| compound | system | theory | remark | result |
|---|---|---|---|---|
| step from Ti(CH3)2* + H* to Ti(CH3)* + CH4* on the C49-TiSi2(021) slab terminated by silicon (axes chosen so that b > c > a) | - | harmonic transition-state theory on rev-vdW-DF2 | this method missed its lab check on barriers; a bond is so stretched that an adsorbate may be little more than its pieces; the barrier may be far too high, as the path may not begin at the reactant's lowest pose; the path may not begin at the reactant's pose | log10 of the forward rate coefficient in s⁻¹ per surface site at 200 °C, for unit coverages of the reactants 2.3; log10 of the forward rate coefficient in s⁻¹ per surface site at 300 °C, for unit coverages of the reactants 4.4; log10 of the forward rate coefficient in s⁻¹ per surface site at 400 °C, for unit coverages of the reactants 5.8 |
| reaction chain-C6* → CCCCC* + C* on Ni-terminated δ-Ni2Si(100) (axes b < a < c) | chain-C6: a chain of bare carbon atoms | harmonic transition-state theory on rev-vdW-DF2 | this method missed its lab check on barriers; the barrier may be too low, as DFT didn't follow the whole path | log10 k_fwd (s⁻¹) at 200 °C -4.1; log10 k_fwd (s⁻¹) at 300 °C -1.2; log10 k_fwd (s⁻¹) at 400 °C 0.9; log10 of the reverse rate constant in s⁻¹ at 300 °C, per site at unit coverages 7.5 |
| SiN* → N* + Si* on Al/Rh-terminated RhAl(110) | - | harmonic transition-state theory on optB88-vdW//rev-vdW-DF2 | the same calculation in rev-vdW-DF2 missed its lab check on barriers; only an estimate, as no saddle converged | log10 k_fwd (s⁻¹) at 200 °C 0.9; log10 k_fwd (s⁻¹) at 300 °C 3.0; log10 k_fwd (s⁻¹) at 400 °C 4.5; log10 of the reverse rate constant in s⁻¹ at 300 °C, per site at unit coverages 7.5 |
| reaction Ti(N(CH3)2)2(NH3)Cl* → Ti(N(CH3)2)2(NH2)Cl* + H* on N/Ti-terminated TiN(100) | - | harmonic transition-state theory on optB88-vdW//rev-vdW-DF2 | the same calculation in rev-vdW-DF2 missed its lab check on barriers | log10 k_fwd (s⁻¹) at 200 °C 5.9; log10 k_fwd (s⁻¹) at 300 °C 6.8; log10 k_fwd (s⁻¹) at 400 °C 7.5; log10 of the reverse rate constant in s⁻¹ at 300 °C, per site at unit coverages 0.6 |